With r²SCAN with half a core hole, we obtain for an O atom (neighbours Ga at 2.00 Å (which has 5 O), Zn at 2.00 Å (4 O), Zn at 2.06 Å (4 O), In at 2.36 Å (6 O)) in amorphous InGaZnO4 (cooled at 3 K/ps) (defect-free, quenched sample 3, 1 eV broadening, energy scale calibrated to ZnO's measured peak) (remark: not checked against measurements; a learned potential made the glass) a cross section at the 1st of 3 maxima in the O K-edge NEXAFS spectrum of 1.44 Mb, an O K-edge XAS intensity at the top of peak 2 of 3 (as a cross section) of 0.91 Mb and an O K-edge XANES intensity at the top of peak 3 of 3 (as a cross section) of 0.77 Mb.